Computed values

Ge replacing As (Ge_As) in In2GaP2As (space group #156) (substituted fraction x = 1/4) was studied in PW91 (remark: doubtful: it includes the strain energy of another functional's geometry), where its energy of substitution equals 1.20 eV.
The (10-10) surface of NiAg (space group R-3m) (3.9 Å film) was studied in DFT (LDA) (remark: doubtful: it includes the strain energy of another functional's geometry), where its E_surf equals 1.95 J m-2.
CoAg2Sn2 (space group P-6m2) was studied in DFT-PBEsol (remark: without LO-TO splitting), where its highest optical phonon frequency at Γ equals 219 1/cm.
Bi replacing Nb (Bi_Nb) in Zr2TaNbN4 (space group #25) (substituted fraction x = 1/4) was studied in DFT-r2SCAN, where its unit cell dimension a equals 3.107 angstrom, its b equals 5.575 angstrom, its lattice parameter c equals 5.373 angstrom, its average distance from the dopant site to its 6 nearest neighbors equals 2.412 angstrom and its volume change per atom equals 2.952 %.